Simulation summary

| Crystal | Space group | Case | Theory | Remark | Highest stable charge [e] | Lowest stable charge [e] |
|---|---|---|---|---|---|---|
| zincblende ZnS | F-43m | Cl-for-S substitution (Cl_S) | DD-RSH-CAM | a further charge may be stable; this method missed its lab check | 1 | -1 |
| luzonite-type Ga3AlAs4 | - | Cd-for-Al substitution (Cd_Al), ordered phase of the alloy | r2SCAN with HSE06 band edges | this method missed its lab check | 0.00 | -1 |